At the HSE06 level, the Hf-Li pair (Hf$_{Al}$–Li$_{Al}$) in wurtzite aluminum nitride [P6$_{3}$mc, no. 186] shows a pairing energy (positive = bound) for Hf$_{Al}^{+1}$ + Li$_{Al}^{0}$ -> (Hf$_{Al}$–Li$_{Al}$)$^{+1}$ of 0.43 eV, a pairing energy (positive = bound) for Hf$_{Al}^{+1}$ + Li$_{Al}^{-1}$ -> (Hf$_{Al}$–Li$_{Al}$)$^{0}$ of 0.84 eV and a pairing energy (positive = bound) for Hf$_{Al}^{+1}$ + Li$_{Al}^{-2}$ -> (Hf$_{Al}$–Li$_{Al}$)$^{-1}$ of 1.37 eV.